tantalum(IV) sulfide (TaS2), two-dimensional structure, using the TaSe2 cell parameters; PBE; work function Φ: 5.11 eV
vanadium disulfide (VS2), two-dimensional structure; PBE; work function Φ: 5.51 eV
PbSnGeTe4, two-dimensional structure; MS2 (remark: doubtful); work function Φ: 5.17 eV
ZrTiSe2Te2, sheet, +3% biaxial strain in its plane; PW91; work function Φ: 4.98 eV